Computed values

According to rev-vdW-DF2, substitutional La on the Y site in ZnPd4Sc2Y [No. 166] (1 in every 4 substituted) has a density of states N(E) averaged over approximately EF ± 0.4 eV of 0.626 states/eV per atom. At the DFT (r2SCAN) level, substitutional P on the B site in orthorhombic WB (12.5% P substitution) shows a density of states N(E) averaged over approximately EF ± 0.4 eV of 0.354 states/eV per atom. According to DFT (PBEsol), substitutional Sn on the Ga site (6-fold site) in Ga9Cu2Y3 [No. 12] (1 in every 18 substituted) has a density of states N(E) averaged over approximately EF ± 0.4 eV of 0.311 states/eV per atom. At the hybrid DFT (HSE06) level, La4RuCu3 [Pmm2] shows a density of states N(E) averaged over approximately EF ± 0.4 eV of 0.643 states/eV per atom. According to r²SCAN+rVV10, Pd4GeSe8 [No. 119] has a density of states N(E) averaged over approximately EF ± 0.4 eV of 0.528 states/eV per atom. According to hybrid DFT (HSE06), CuGe4 [No. 152] has a density of states N(E) averaged over approximately EF ± 0.4 eV of 0.354 states/eV per atom. According to HSE12s, Co substituting for Pd in SrPdAs [P63/mmc] (1 in 8) (remark: doubtful) has a density of states N(E) averaged over approximately EF ± 0.4 eV of 0.244 states/eV per atom. According to DFT (LDA), substitutional As on the Se site in SnZnCSe [No. 24] (25% As substitution) has a density of states N(E) averaged over approximately EF ± 0.4 eV of 0.244 states/eV per atom. According to SOGGA, substitutional Co on the Ni site (site 1 of 3) in Ni9CeMg2 [No. 166] (1 in every 36 substituted) has a density of states N(E) averaged over approximately EF ± 0.4 eV of 1.181 states/eV per atom, a spin polarization ratio near the Fermi energy of -14.34 % and a largest single-site spin moment (m_max) of 1.097 μ_B. According to DFT (r2SCAN), substitutional Ga on the vanadium site in V4Pd3CaO12 [No. 204] (1 in every 8 substituted) has a density of states N(E) averaged over approximately EF ± 0.4 eV of 0.407 states/eV per atom, a spin polarization ratio near the Fermi energy of 68.43 %, a M_tot per cell of 6 μ_B and a largest single-site spin moment (m_max) of 0.898 μ_B. At the HSE03 level, AuLaSi [No. 194] shows a density of states N(E) averaged over approximately EF ± 0.4 eV of 0.436 states/eV per atom. At the rMS-RPBEl level, Ti3Zr3C2N4 [No. 25] shows a density of states N(E) averaged over approximately EF ± 0.4 eV of 0.325 states/eV per atom. At the DFT (LDA) level, Sn substituting for Ti (site 1 of 4) in Ti4V3C3N4 [R3m] (8.33% Sn) (remark: doubtful: the cells may differ in a second way, such as a distortion that only some of them made, so their differences needn't come from the stated change) shows a density of states N(E) averaged over approximately EF ± 0.4 eV of 0.459 states/eV per atom. According to DFT (LDA), a neutral Y-on-Sc antisite in YSc2GaN [P4/mmm] (30-atom cell) has a density of states N(E) averaged over approximately EF ± 0.4 eV of 0.445 states/eV per atom. According to DFT (r2SCAN), a Zr substitutional in fcc Co (1 in every 27 substituted) has a density of states N(E) averaged over approximately EF ± 0.4 eV of 0.781 states/eV per atom, a spin polarization ratio near the Fermi energy of -68.01 % and a largest single-site spin moment (m_max) of 1.914 μ_B. According to WC, a neutral vacant W site in WY3O7 [No. 20] (44 atoms/cell) has a density of states N(E) averaged over approximately EF ± 0.4 eV of 0.393 states/eV per atom. According to SOGGA, a neutral vacant O site in Sc8C3O [No. 166] (48 atoms/cell) has a density of states N(E) averaged over approximately EF ± 0.4 eV of 0.770 states/eV per atom. At the DFT (r2SCAN) level, a neutral vacant Ta site (next to 1 Ta, 3 Ti and 12 V) in V8Ta3Ti [No. 156] (36 atoms/cell) shows a density of states N(E) averaged over approximately EF ± 0.4 eV of 1.152 states/eV per atom. At the hybrid DFT (HSE06) level, Cu4In3Sn3Bi2 [Cm] shows a density of states N(E) averaged over approximately EF ± 0.4 eV of 0.321 states/eV per atom. According to DFT (r2SCAN), a neutral Cr vacancy (site 1 of 2) in Cr2MoVO6 [R3] (40-atom cell) has a density of states N(E) averaged over approximately EF ± 0.4 eV of 0.250 states/eV per atom, a spin polarization ratio near the Fermi energy of -99.79 %, a M_tot per cell of 4 μ_B and a largest single-site spin moment (m_max) of 2.673 μ_B. At the DFT (PBEsol) level, neutral antisite Al on the Mo sublattice in Al5MoNbTi [No. 123] (32 atoms/cell) shows a density of states N(E) averaged over approximately EF ± 0.4 eV of 0.526 states/eV per atom. According to r²SCAN+SOC, Ga2ZnAgSc4 [No. 166] has a density of states N(E) averaged over approximately EF ± 0.4 eV of 0.655 states/eV per atom. At the MS0 level, AlFe8Ti3 [No. 160] (remark: doubtful) shows a density of states N(E) averaged over approximately EF ± 0.4 eV of 0.668 states/eV per atom, a spin polarization ratio near the Fermi energy of 2.47 % and a largest single-site spin moment (m_max) of 1.894 μ_B. At the BEEF-vdW level, a neutral Ni-on-Mn antisite (14-fold site) in Mn4Co5Ni [P4/mmm] (40-atom cell) shows a density of states N(E) averaged over approximately EF ± 0.4 eV of 1.145 states/eV per atom, a spin polarization ratio near the Fermi energy of 1.65 %, a M_tot per cell of 76.17 μ_B and a largest single-site spin moment (m_max) of 3.042 μ_B. At the DFT (r2SCAN) level, a neutral Co vacancy (12-fold site) in Co7P4 [P-6m2] (33-atom cell) shows a density of states N(E) averaged over approximately EF ± 0.4 eV of 0.514 states/eV per atom, a spin polarization ratio near the Fermi energy of -20.13 %, a M_tot per cell of 7.064 μ_B and a largest single-site spin moment (m_max) of 1.385 μ_B. According to hybrid DFT (HSE06), a neutral vacant Ag site (site 1 of 3) in Ag5Pd6Mg [No. 12] (36 atoms/cell) has a density of states N(E) averaged over approximately EF ± 0.4 eV of 0.288 states/eV per atom. At the rev-vdW-DF2 level, a neutral vacant Zn site (next to 2 Zn) in AlZn3Sr3 [No. 2] (28 atoms/cell) shows a density of states N(E) averaged over approximately EF ± 0.4 eV of 0.733 states/eV per atom. At the DFT (PBEsol) level, substitutional Ga on the Ge site in CoIrGe2 [No. 225] (1 in every 16 substituted) (remark: doubtful: the average over energy may be far from the value at the Fermi level itself, and can even change the other way) shows a density of states N(E) averaged over approximately EF ± 0.4 eV of 0.623 states/eV per atom and a spin polarization ratio near the Fermi energy of -23.59 %. According to rVV10, VMoNb2S8 [No. 187] has a density of states N(E) averaged over approximately EF ± 0.4 eV of 0.479 states/eV per atom, a spin polarization ratio near the Fermi energy of -8.33 %, a VRH shear modulus G of 25.33 GPa, an aggregate Young's modulus Y (VRH) of 65.44 GPa, an elastic constant C11 of 172.6 GPa and an elastic constant C12 of 56.90 GPa. According to SCAN+rVV10, PdZr3Hf3Sb2 [No. 157] has a density of states N(E) averaged over approximately EF ± 0.4 eV of 0.644 states/eV per atom. At the WC level, substitutional vanadium on the Pd site (11-fold site) in Pd2Ge [No. 157] (1 in every 18 substituted) shows a density of states N(E) averaged over approximately EF ± 0.4 eV of 0.343 states/eV per atom, a spin polarization ratio near the Fermi energy of 20.04 %, a M_tot per cell of 2.966 μ_B and a largest single-site spin moment (m_max) of 2.342 μ_B. According to HISS, Y substituting for Hf in Hf2ZrNi [P4/mmm] (1 in 16) has a density of states N(E) averaged over approximately EF ± 0.4 eV of 0.779 states/eV per atom.